crystal; space group; case; theory; remark; result
gas-phase reaction IrH3F3 + H2 → IrH4F2 + HF; -; -; CCSD(T)//ωB97X-D3(BJ); "the same calculation in ωB97M-V missed its lab check on transition metals' reaction enthalpies; a species has a lower, rearranged form; strong spin-orbit coupling is left out; a species is a high-lying quartet, not what would really form"; reaction enthalpy at 298 K -29.6 kJ/mol
hydroxylated monoclinic HfO2(-111), with 2.3 terminal OH and 2.3 bridging OH per nm²; -; "Si atom (in C5H12CuSi; bonded to 4 C) of the adsorbed product of the step O-H* + Cu(hfac)(vtms) → O-Cu(vtms)* + Hhfac (vtms = vinyltrimethylsilane), coverage 0.76 per nm²"; r2SCAN ΔSCF on r2SCAN+rVV10 geometries; "its lab check passed, but had no case like this; the product may have lower forms"; core-level Si 2p3/2 binding energy (from the vacuum level of the adsorbate-free surface, calibrated to one measured line) 105.38 eV
shorted capacitor of polar (Pca21) Hf0.5Zr0.5O2 (001) on Ti-ended TiN(111) and under Mo(110); -; 8 cation planes thick, ordered alloy, rock-salt TiN and bcc Mo strained to fit the film, abrupt single-domain model, polarization counted from cubic fluorite; LDA on r2SCAN+rVV10 geometries; not checked against measurements; "difference between the polarities in the two interfaces' mean electron barrier (polarized up minus down) 0.33 eV; energy difference between the polarities (polarized up minus down) -0.40 J/m²"
surface-fluorinated wurtzite ZnO(10-10), θ(F) = 11.9 nm⁻²; -; ligand transfer F* + CF3COOH → CF3COO* + HF, which hands CF3COO to a top Zn atom (originally bonded to 4 F and 1 O), 1.34 nm² cell; RPBE//r2SCAN+rVV10; "not checked against measurements; the surface is metastable, as it has a lower form"; "adsorption energy before reaction (negative if bound) 0.05 eV; reaction energy (from the separated reactants to the adsorbed products, before desorption) 0.14 eV; reaction energy (from the separated reactants to the separated products, in the surface's lowest form found) 0.62 eV"
gas-phase ion-pair formation e⁻ + VH(vinyl)3 → VH(vinyl)2⁺ (rearranged) + C2H3⁻ + e⁻; -; -; ωB97M-V//ωB97X-D3(BJ); "not checked against measurements; unsure, as CCSD(T) disagrees"; thermochemical threshold energy at 0 K 7.01 eV
zircon-type ZrSiO4; -; (F_O–P_Si) defect complex, charge -1, spin 1/2, about C1 symmetry, nucleus: Zr with 7 O at 2.14 to 2.33 Å and 1 F at 2.18 Å, with the most spin; PBEsol on HSE06 geometries; "hardly checked against measurements for such a metal; this charge is never the stable one; much of the isotropic part may be the PAW potential's error; the isotropic part is numerically unsure by about 3 MHz; the orbital term is left out, and may be large; the isotropic part lacks core polarization"; isotropic ⁹¹Zr hyperfine coupling a 41.7 MHz
zincblende gallium(III) phosphide; F-43m, No. 216; Rh_Ga center, net spin 3 μB at charge -1 and 2 μB at charge -2; r2SCAN; -; "mass-weighted displacement ΔQ between the charge states (-1/-2) 2.19 amu^½ Å; largest displacement of an atom between the charge states (-1/-2) 0.12 Å"
aqueous cleavage of the Si-B bond of Si(OH)3-BH3⁻ (a cluster model of boron-doped silicon) by F⁻; -; 3 further explicit waters, etchant at 1 mol/L, dissociative path; ωB97M-V/SMD//B3LYP-D4; "this method missed its lab check; continuum solvation is poor at so high a charge"; Gibbs energy of the product complex relative to the separated reactants (25 °C) -69.7 kJ/mol
luzonite-type Ga0.75Al0.25As; -; Sb_Ga center, an ordered alloy, with the pure elements as reservoirs; HSE06; not checked against measurements; "formation energy with Fermi level in mid gap 2.58 eV; most stable charge with Fermi level in mid gap 1 e; formation energy with Fermi level at valence band top (charge +2) 0.92 eV; formation energy with Fermi level at valence band top (charge +1) 1.74 eV; formation energy with Fermi level at valence band top (charge 0) 2.94 eV"
amorphous Ga-Zn oxide (Ga:Zn = 2:1); -; "O atom (neighbours Zn at 1.90 Å (which has 4 O), Zn at 1.92 Å (4 O), Zn at 2.02 Å (5 O), Zn at 2.16 Å (5 O); 3.2 Å from the defect) at interstitial H (charge -1; as H on metal; nearest metals Zn at 1.7 Å, Ga at 1.7 Å, Ga at 3.2 Å, Ga at 3.3 Å and Ga at 3.4 Å)"; r2SCAN; "not checked against measurements; a learned potential made the glass; usually not the lowest form at this charge; includes a lasting rearrangement of the glass; without the cell's charged background, about 0.2 eV higher per unit of positive charge; with the core hole its sign may differ"; "initial-state O 1s binding-energy shift (relative to its element's mean in the defect-free film) -0.35 eV; initial-state O 1s binding-energy shift (relative to the same atom without the defect) -0.72 eV"
SiH3N(CH3)2* → N(CH3)2* + SiH3* over CoSi(100) terminated by Co and Si, cyclopentadienyl precoverage 1.9 nm⁻²; -; 1.56 nm² cell; harmonic transition-state theory on optB88-vdW//rev-vdW-DF2; "the same calculation in rev-vdW-DF2 missed its lab check on clean surfaces' barriers; it may split as it lands; may be too fast, as any rise to the separated fragments isn't counted"; "log10 of the forward rate constant in s⁻¹ (200 °C) 2.0; log10 of the forward rate constant in s⁻¹ (300 °C) 4.0; log10 of the forward rate constant in s⁻¹ (400 °C) 5.4"
amorphous In-Ga oxide (In:Ga = 1:2); -; "In atom (bonded to 6 O; 3.50 Å from the defect) at interstitial H (charge -1; as H on metal; nearest metals Ga at 1.6 Å, In at 2.5 Å, Ga at 2.7 Å, Ga at 2.8 Å and In at 3.5 Å)"; LAK on r2SCAN geometries; "such values missed their lab check, which had only other elements; a learned potential made the glass; usually not the lowest form at this charge; includes a lasting rearrangement of the glass"; quadrupole coupling C_Q of ¹¹⁵In -130 MHz